{"compound": "Zn6S3Se2Te", "space_group": "P31m", "method": "M06-2X", "theoretical energy band gap [eV]": 4.94}
{"compound": "Mg5ZnO6", "space_group": "P4/mmm, no. 123", "system": "under 4.5 GPa", "method": "HSE06", "theoretical energy band gap [eV]": 4.87}